Crystal, Method, Remark, Result
SiO2(100) (rutile structure)/Mo(110) interface, r2SCAN+rVV10, -, spacing 1.88 Å
spinel ZnCr2O4(110) on a rhombohedral Ba2BiSbO6(11-20) substrate, r2SCAN+rVV10 with HSE06 band edges, -, valence offset (film less substrate) -0.223 eV; conduction offset (film less substrate) 1.33 eV
Fm-3m Ir(110) on Pbcn CaNb2O6(100), r2SCAN+rVV10 with HSE06 band edges, this method failed a lab check: a barrier's change between two metals on one substrate, electron barrier 1.44 eV; hole barrier 3.85 eV
orthorhombic PbZrO3(001) on a tetragonal ThOSe(001) substrate, r2SCAN+rVV10 with HSE06 band edges, -, valence offset (film less substrate) -0.995 eV; conduction offset (film less substrate) 1.23 eV
tetragonal Hf3Te2(001)/monoclinic AlNbO4(001) interface, r2SCAN+rVV10 with HSE06 band edges, this method failed a lab check: a barrier's change between two metals on one substrate, electron barrier 0.901 eV; hole barrier 4.21 eV
cubic SrHg(100)/cubic NaCl(100), r2SCAN+rVV10, -, shortest distance across 3.06 Å; interface dipole 1.41 eV
orthorhombic SiS2(010) on a trigonal MgAl2C2(0001) substrate, r2SCAN+rVV10 with HSE06 band edges, -, valence offset (film less substrate) -2.90 eV; conduction offset (film less substrate) -1.55 eV
Ge/Ge0.59375Si0.40625 heterostructure (substrate: Si(110)), HSE06 + spin-orbit coupling, -, electron barrier from the first layer into the second -0.00749 eV; hole barrier from the first layer into the second 0.450 eV; calculated first layer's gap 0.173 eV; calculated second layer's gap 0.616 eV
AlB2-type YSi2(10-11)/monoclinic TaON(100), r2SCAN+rVV10, -, shortest distance across 1.69 Å; interface dipole -0.936 eV
R-3 ZnGeO3(0001) on R-3m MgAl2Se4(0001), r2SCAN+rVV10, -, work of separation 0.355 J/m²; shortest distance across 2.83 Å; interface dipole 0.559 eV
"fcc Rh(100)/cubic Cu3VS4(100) interface, fit 2", r2SCAN+rVV10 with HSE06 band edges, this method failed a lab check: a barrier's change between two metals on one substrate, electron barrier 0.760 eV; hole barrier 1.24 eV
orthorhombic AlGaN2(100) [wurtzite (11-20)] on a tetragonal ZnGa2S4(100) substrate, r2SCAN+rVV10 with HSE06 band edges, -, valence offset (film less substrate) 1.58 eV; conduction offset (film less substrate) 2.39 eV